Relaxed structures from a DFT study of Mn on Al's site at the Al core of the 90° Shockley partial in AlAs (F-43m)

They can include metastable forms and reference structures, such as a clean host or a free molecule. Learned potentials proposed many of the starting structures, and made any amorphous part.

The defect in the dipole's cell (Al287As288Mn, charge -1, net moment 5 μB), relaxed in r2SCAN:
576
Lattice="19.6482 -19.728 0.0167 22.0094 19.728 -0.0284 0 0 16.0645" pbc="T T T"
As 15.681 -13.557 0.01
Al 18.009 -12.733 0.01
As 10.992 -10.267 0.022
As 17.98 -10.269 0.007
Al 20.303 -9.449 0.006
As 20.343 -6.985 0.006
As 27.229 -7.002 0.002
Al 22.661 -6.159 0.003
Al 29.538 -6.219 0.023
As 22.796 -3.694 0
As 29.604 -3.749 0.018
Al 3.799 -2.875 0.025
Al 18.211 -2.869 0.001
As 18.584 -0.426 -0.006
Al 1.106 0.414 0.012
As 35.473 2.832 0.009
As 21.198 2.876 -0.005
Al 23.525 3.717 -0.007
Al 37.801 3.71 -0.015
Al 16.683 3.752 0
As 30.653 6.121 0.039
As 16.753 6.196 0.007
As 23.637 6.174 -0.001
Al 19.048 7 0.001
Al 25.967 6.995 0.004
Al 32.992 6.977 0.004
As 12.154 9.418 -0.01
As 19.065 9.452 0.006
As 26.002 9.455 0
Al 14.455 10.212 0.029
Al 21.365 10.283 -0.003
Al 28.33 10.296 0.012
As 21.321 12.741 -0.009
As 28.305 12.753 -0.003
Al 16.718 13.48 -0.002
Al 23.631 13.571 -0.009
Al 18.881 16.827 -0.024
As 3.433 -0.417 0.077
Al 7.908 0.387 0.078
Al 30.636 3.64 0.099
As 14.428 12.66 0.074
Al 31.92 -3.021 0.23
Al 13.968 0.608 0.255
As 32.474 -0.612 0.742
Al 11.641 0.587 1.366
As 34.777 -0.617 1.751
As 12.26 -3.575 1.86
As 28.852 -0.473 1.943
Al 24.374 0.431 1.935
As 10.965 2.923 1.924
As 16.976 -16.843 2.012
Al 19.293 -16.016 2.017
As 19.174 -13.557 2.015
As 26.063 -13.524 1.991
Al 14.481 -12.757 2.019
Al 21.487 -12.736 2.014
As 14.477 -10.277 2.014
As 21.452 -10.275 2.011
As 28.336 -10.278 1.998
Al 30.651 -9.529 2.01
Al 9.832 -9.385 2.033
Al 16.814 -9.445 2.017
Al 23.759 -9.448 2.011
As 30.642 -7.092 2.016
As 16.859 -6.977 2.021
As 23.79 -6.989 2.009
As 9.842 -6.902 2.019
Al 19.195 -6.158 2.015
Al 26.099 -6.186 2.007
Al 12.188 -6.055 1.951
As 4.983 -3.67 2.015
As 19.336 -3.695 2.019
As 26.198 -3.721 2.001
Al 35.148 -3.05 2.018
Al 21.672 -2.858 2.004
Al 28.503 -2.933 2.017
Al 14.694 -2.822 1.988
As 22.026 -0.408 1.987
Al 17.542 0.405 2.033
Al 39.322 0.431 1.968
As 4.213 2.89 2
As 17.767 2.867 2.007
As 24.697 2.881 1.992
Al 34.2 3.59 2.02
Al 6.488 3.75 1.963
Al 20.067 3.703 2.008
Al 27.062 3.688 2.002
Al 13.229 3.786 1.973
As 34.151 6.084 2.002
As 13.295 6.225 2.006
As 20.177 6.161 2.009
As 27.144 6.155 2.009
Al 8.712 7.007 1.958
Al 15.601 6.982 2.015
Al 22.484 6.998 2.008
Al 29.488 6.975 2.049
As 15.611 9.428 2.033
As 22.517 9.456 2.007
As 29.518 9.456 2.021
Al 17.906 10.25 2.015
Al 24.834 10.289 2.007
As 17.865 12.705 2.016
As 24.805 12.744 1.998
Al 20.156 13.547 2.001
Al 27.12 13.625 2
As 20.032 16.006 1.986
Al 22.323 16.847 1.981
As 21.986 19.304 1.984
Al 32.933 -6.312 2.123
Mn 7.377 -2.802 2.053
As 15.271 -0.426 2.066
Al 4.649 0.448 2.057
As 6.979 -0.309 2.201
As 31.766 2.785 2.154
As 32.889 -3.873 2.266
Al 31.081 0.415 2.476
As 11.796 -0.402 3.683
As 38.113 -0.424 3.918
Al 27.704 0.42 3.898
Al 35.739 0.418 3.887
As 20.44 -16.852 4.024
Al 22.742 -16.019 4.03
As 15.679 -13.565 4.022
As 22.627 -13.561 4.025
Al 18.008 -12.739 4.022
Al 24.929 -12.743 4.015
As 10.994 -10.274 4.033
As 17.982 -10.277 4.02
As 24.884 -10.289 4.017
Al 20.304 -9.454 4.019
Al 27.188 -9.497 4.009
Al 13.317 -9.395 4.014
As 27.186 -7.055 4.016
As 20.346 -6.993 4.017
As 13.341 -6.909 3.993
Al 29.5 -6.342 4.024
Al 22.66 -6.161 4.015
Al 15.698 -6.121 4.027
Al 8.708 -5.979 4.046
As 29.492 -3.92 4.008
As 36.28 -3.774 4.048
As 15.809 -3.655 4.037
As 22.79 -3.701 4.01
Al 3.785 -2.884 3.997
Al 18.187 -2.852 4.023
Al 25.106 -2.877 4.005
Al 11.199 -2.784 3.951
As 3.437 -0.422 4.011
As 25.405 -0.42 3.977
Al 1.128 0.419 3.998
Al 14.084 0.383 4.04
Al 20.921 0.423 4.028
As 28.215 2.843 4.032
As 14.324 2.859 3.966
As 21.212 2.876 4.012
As 35.452 2.859 4.008
As 7.563 3.047 4.01
Al 16.619 3.682 4.007
Al 23.539 3.714 4.004
Al 37.797 3.702 3.986
Al 9.867 3.786 3.954
As 16.721 6.143 4.021
As 9.86 6.234 3.961
As 23.652 6.177 4.011
Al 12.156 7.013 4.009
Al 19.022 6.97 4.016
Al 25.98 7.01 4.014
Al 32.993 6.968 4.017
As 19.052 9.427 4.019
As 12.15 9.452 4.018
As 26.027 9.48 4.01
Al 14.463 10.204 4.048
Al 21.354 10.269 4.014
Al 28.358 10.345 4.018
As 21.313 12.728 4.009
As 28.371 12.827 3.998
Al 16.721 13.496 4.032
Al 23.622 13.562 3.999
As 23.48 16.018 4
Al 18.878 16.849 3.985
As 8.775 -3.502 4.076
As 18.583 -0.41 4.08
Al 30.623 3.634 4.149
As 30.649 6.115 4.081
As 14.447 12.641 4.091
Al 8.02 0.639 4.248
Al 31.702 -3.045 4.268
As 31.19 -0.625 4.801
Al 10.346 0.601 5.365
As 28.878 -0.618 5.78
As 34.805 -0.482 5.927
Al 39.301 0.42 5.937
As 10.979 2.932 5.938
As 16.956 -16.853 6.024
Al 19.281 -16.026 6.03
As 19.165 -13.565 6.033
As 26.059 -13.515 6.043
Al 14.515 -12.719 6.03
Al 21.48 -12.743 6.033
As 14.494 -10.251 6.018
As 21.444 -10.282 6.03
As 28.338 -10.277 6.019
Al 23.751 -9.458 6.022
Al 30.647 -9.508 6.044
Al 9.837 -9.403 6.046
Al 16.829 -9.438 6.026
As 16.873 -6.977 6.021
As 23.775 -7.003 6.025
As 9.852 -6.923 6.044
Al 19.206 -6.159 6.025
Al 26.084 -6.215 6.025
Al 12.195 -6.058 6.026
As 26.159 -3.761 6.022
As 5.019 -3.688 6.008
As 19.346 -3.701 6.02
As 12.28 -3.574 6.036
Al 28.466 -3.039 6.005
Al 21.68 -2.864 6.021
Al 35.123 -2.947 6.037
Al 7.358 -2.818 6.008
As 22.043 -0.416 6.028
Al 24.358 0.443 6.004
As 4.217 2.872 6.024
As 17.747 2.865 6.02
As 24.682 2.891 6.019
Al 13.263 3.72 5.981
Al 20.06 3.695 6.016
Al 27.033 3.711 6.018
Al 6.486 3.764 6.039
As 13.29 6.176 6.003
As 20.173 6.157 6.022
As 27.135 6.172 6.028
As 34.198 6.162 6.024
Al 8.715 7.003 5.981
Al 15.591 6.966 6.031
Al 22.485 6.993 6.017
As 22.52 9.454 6.019
As 29.513 9.47 6.032
Al 17.906 10.235 6.028
Al 24.839 10.286 6.016
As 17.875 12.686 6.028
As 24.805 12.746 6.008
Al 20.158 13.552 6.014
Al 27.129 13.586 5.998
As 20.028 16.015 6
Al 22.318 16.855 6
As 21.999 19.316 5.973
As 30.64 -7.067 6.054
Al 32.941 -6.303 6.111
Al 14.678 -2.798 6.071
As 6.757 -0.412 6.099
Al 4.482 0.403 6.053
Al 17.378 0.417 6.073
Al 34.276 3.7 6.05
Al 29.476 6.995 6.063
As 15.608 9.416 6.053
As 32.906 -3.861 6.197
As 14.998 -0.349 6.188
As 31.944 2.836 6.173
Al 32.594 0.457 6.488
As 10.221 -0.404 7.675
Al 10.838 -2.787 7.931
Al 27.943 0.424 7.915
Al 35.961 0.398 7.888
As 20.433 -16.855 8.04
Al 22.736 -16.028 8.043
As 15.681 -13.557 8.041
As 22.632 -13.563 8.04
Al 18.009 -12.733 8.042
Al 24.92 -12.698 8.036
As 17.98 -10.27 8.039
As 24.896 -10.247 8.035
Al 27.208 -9.459 8.027
Al 13.329 -9.426 8.032
Al 20.303 -9.449 8.039
As 13.376 -6.956 8.01
As 20.344 -6.985 8.038
As 27.228 -7.002 8.035
Al 22.662 -6.159 8.035
Al 8.619 -6.12 8.046
Al 15.723 -6.148 8.033
As 36.271 -3.799 8.026
As 15.867 -3.692 8.034
As 22.797 -3.694 8.032
Al 3.826 -2.864 8.028
Al 18.22 -2.869 8.035
Al 25.118 -2.863 8.024
As 18.587 -0.425 8.027
As 25.563 -0.416 7.953
As 38.261 -0.435 7.975
Al 1.104 0.414 8.043
Al 20.902 0.426 8.015
As 35.473 2.831 8.041
As 7.626 2.877 8.014
As 21.199 2.878 8.028
As 28.245 2.863 8.005
As 14.404 3.012 8.017
Al 23.526 3.718 8.025
Al 37.801 3.709 8.017
Al 9.882 3.76 7.951
Al 16.686 3.754 8.031
As 9.852 6.207 7.984
As 16.755 6.198 8.04
As 23.638 6.176 8.031
Al 12.158 6.975 8.011
Al 19.05 7.002 8.033
Al 25.967 6.996 8.036
Al 32.993 6.973 8.037
As 12.153 9.418 8.023
As 19.068 9.454 8.039
As 26.002 9.458 8.031
Al 21.368 10.286 8.028
Al 28.331 10.29 8.041
As 21.325 12.745 8.023
As 28.302 12.752 8.022
Al 16.718 13.479 8.03
Al 23.636 13.572 8.016
As 23.515 16.031 8.004
Al 18.879 16.827 8.011
As 10.996 -10.271 8.056
Al 29.537 -6.219 8.055
As 8.519 -3.667 8.056
As 29.603 -3.749 8.05
As 3.439 -0.416 8.1
Al 7.926 0.396 8.069
Al 30.636 3.64 8.131
As 30.653 6.12 8.069
Al 14.455 10.212 8.061
As 14.428 12.66 8.107
Al 31.918 -3.02 8.262
Al 13.975 0.611 8.284
As 32.473 -0.612 8.774
Al 11.647 0.598 9.392
As 34.775 -0.617 9.783
As 12.266 -3.576 9.889
As 16.977 -16.844 10.045
Al 19.294 -16.016 10.05
As 19.174 -13.558 10.048
As 26.063 -13.527 10.025
Al 21.487 -12.738 10.047
As 14.481 -10.28 10.045
As 21.452 -10.277 10.044
As 28.335 -10.28 10.03
Al 30.65 -9.53 10.043
Al 16.817 -9.448 10.049
Al 23.758 -9.447 10.045
As 30.641 -7.093 10.048
As 23.79 -6.989 10.042
Al 19.199 -6.159 10.047
Al 26.099 -6.186 10.04
Al 12.197 -6.059 9.983
As 26.198 -3.722 10.034
Al 35.144 -3.05 10.05
Al 21.677 -2.858 10.037
Al 28.503 -2.933 10.05
Al 14.705 -2.819 10.019
As 28.851 -0.473 9.975
As 22.028 -0.407 10.019
Al 24.375 0.432 9.967
Al 39.321 0.431 10
As 4.225 2.867 10.032
As 10.968 2.928 9.954
As 17.769 2.869 10.04
As 24.697 2.881 10.024
Al 6.49 3.749 9.999
Al 20.069 3.706 10.041
Al 27.062 3.688 10.034
Al 13.233 3.788 10.004
As 34.153 6.079 10.034
As 13.295 6.227 10.038
As 20.18 6.165 10.042
As 27.143 6.155 10.04
Al 8.713 7.005 9.991
Al 15.602 6.983 10.048
Al 22.488 7.003 10.04
As 22.523 9.464 10.039
Al 17.907 10.251 10.047
Al 24.842 10.296 10.039
As 17.867 12.706 10.048
As 24.812 12.759 10.031
Al 20.158 13.548 10.033
Al 27.138 13.599 10.034
As 20.037 16.007 10.018
Al 22.33 16.849 10.012
As 21.987 19.304 10.016
Al 14.482 -12.76 10.051
Al 9.834 -9.396 10.065
As 16.864 -6.979 10.053
As 9.848 -6.908 10.051
As 5.03 -3.666 10.055
As 19.342 -3.696 10.052
Al 7.363 -2.794 10.089
As 15.273 -0.422 10.098
Al 4.645 0.418 10.087
Al 17.546 0.407 10.065
Al 34.2 3.586 10.052
Al 29.489 6.97 10.081
As 15.611 9.429 10.065
As 29.517 9.453 10.051
Al 32.931 -6.312 10.156
As 7.024 -0.344 10.214
As 31.766 2.784 10.186
As 32.886 -3.874 10.298
Al 31.08 0.414 10.509
As 11.79 -0.389 11.712
As 38.112 -0.425 11.949
Al 27.704 0.419 11.931
Al 35.738 0.417 11.919
Al 24.928 -12.744 12.048
As 24.884 -10.29 12.049
Al 27.188 -9.499 12.042
Al 13.321 -9.4 12.044
As 27.185 -7.056 12.048
As 13.346 -6.913 12.022
Al 22.661 -6.161 12.048
As 29.49 -3.921 12.041
As 22.791 -3.7 12.044
Al 25.107 -2.877 12.039
Al 11.204 -2.766 11.958
As 25.404 -0.42 12.009
Al 1.126 0.419 12.031
As 14.324 2.861 11.999
As 21.212 2.877 12.045
As 35.452 2.858 12.041
As 7.562 3.01 12.033
Al 16.62 3.683 12.04
Al 23.539 3.714 12.036
Al 37.797 3.701 12.018
Al 9.864 3.775 11.985
As 9.856 6.225 11.993
As 23.651 6.178 12.043
Al 12.152 7.008 12.041
Al 19.023 6.971 12.048
Al 25.98 7.008 12.046
Al 32.995 6.959 12.048
As 26.025 9.479 12.044
Al 21.355 10.27 12.047
As 21.315 12.73 12.041
As 28.364 12.813 12.04
Al 23.624 13.561 12.038
As 23.498 16.019 12.024
Al 18.875 16.848 12.013
As 20.443 -16.853 12.056
Al 22.748 -16.029 12.063
As 15.679 -13.566 12.054
As 22.629 -13.569 12.054
Al 18.008 -12.74 12.054
As 10.998 -10.284 12.06
As 17.982 -10.278 12.053
Al 20.304 -9.454 12.051
As 20.347 -6.993 12.05
Al 29.499 -6.343 12.056
Al 15.703 -6.123 12.057
Al 8.694 -6.006 12.064
As 36.277 -3.775 12.078
As 15.814 -3.657 12.066
As 8.719 -3.492 12.056
Al 3.801 -2.875 12.063
Al 18.191 -2.852 12.054
As 3.444 -0.421 12.051
As 18.583 -0.409 12.113
Al 14.086 0.386 12.072
Al 20.921 0.423 12.06
As 28.215 2.842 12.064
As 16.722 6.144 12.053
As 30.649 6.112 12.113
As 12.148 9.448 12.05
As 19.054 9.428 12.051
Al 14.461 10.202 12.08
Al 28.358 10.33 12.053
As 14.445 12.64 12.123
Al 16.719 13.495 12.064
Al 30.623 3.632 12.182
Al 31.701 -3.046 12.301
Al 8.039 0.606 12.317
As 31.19 -0.626 12.834
Al 10.361 0.592 13.431
As 28.877 -0.618 13.812
Al 12.193 -6.063 14.049
As 12.268 -3.576 14.045
Al 28.466 -3.039 14.038
As 34.805 -0.482 13.959
Al 24.357 0.443 14.037
Al 39.301 0.42 13.967
As 10.978 2.931 13.972
Al 13.262 3.719 14.015
Al 20.059 3.694 14.048
As 13.289 6.175 14.035
Al 8.715 6.999 14.015
As 24.802 12.743 14.044
Al 20.157 13.551 14.047
Al 27.126 13.581 14.048
As 20.026 16.014 14.023
Al 22.315 16.855 14.025
As 21.999 19.316 14.004
As 16.956 -16.853 14.056
Al 19.281 -16.027 14.062
As 19.165 -13.566 14.064
As 26.061 -13.524 14.07
Al 14.516 -12.72 14.063
Al 21.48 -12.743 14.062
As 14.494 -10.252 14.05
As 21.444 -10.282 14.061
As 28.337 -10.28 14.051
Al 23.751 -9.459 14.055
Al 30.646 -9.509 14.077
Al 9.837 -9.411 14.066
Al 16.829 -9.438 14.059
As 30.64 -7.068 14.086
As 16.873 -6.977 14.054
As 23.775 -7.003 14.058
As 9.855 -6.935 14.054
Al 32.941 -6.304 14.143
Al 19.205 -6.159 14.057
Al 26.084 -6.216 14.058
As 26.159 -3.762 14.055
As 5.011 -3.695 14.062
As 19.344 -3.701 14.053
Al 21.679 -2.864 14.054
Al 35.123 -2.948 14.069
Al 7.349 -2.828 14.069
Al 14.67 -2.798 14.091
As 6.754 -0.422 14.147
As 22.042 -0.416 14.06
Al 4.482 0.401 14.104
Al 17.375 0.416 14.105
As 4.217 2.87 14.06
As 17.745 2.864 14.053
As 24.682 2.89 14.051
Al 27.033 3.709 14.05
Al 34.276 3.699 14.083
Al 6.49 3.752 14.067
As 20.173 6.156 14.055
As 27.134 6.171 14.06
As 34.198 6.161 14.057
Al 15.59 6.966 14.063
Al 22.484 6.992 14.05
Al 29.476 6.992 14.097
As 15.607 9.415 14.085
As 22.519 9.453 14.053
As 29.512 9.466 14.068
Al 17.906 10.234 14.06
Al 24.837 10.283 14.053
As 17.874 12.686 14.06
As 32.906 -3.862 14.229
As 14.993 -0.35 14.219
As 31.943 2.835 14.206
Al 32.594 0.456 14.52
As 10.208 -0.417 15.724
Al 10.828 -2.809 15.948
Al 27.943 0.424 15.948
Al 35.962 0.398 15.92
As 13.37 -6.953 16.04
As 8.555 -3.701 16.037
As 25.562 -0.416 15.986
As 38.262 -0.435 16.006
Al 20.9 0.424 16.047
As 7.626 2.877 16.042
As 28.245 2.863 16.037
As 14.401 3.009 16.05
Al 9.878 3.758 15.987
As 9.854 6.206 16.018
Al 12.159 6.976 16.045
As 23.489 16.028 16.028
As 20.43 -16.855 16.072
Al 22.731 -16.019 16.075
As 22.63 -13.556 16.069
Al 24.923 -12.701 16.065
As 24.897 -10.249 16.065
Al 27.208 -9.459 16.058
Al 13.326 -9.423 16.063
Al 8.628 -6.118 16.055
Al 15.718 -6.146 16.064
As 36.273 -3.799 16.056
As 15.855 -3.69 16.061
Al 25.117 -2.863 16.057
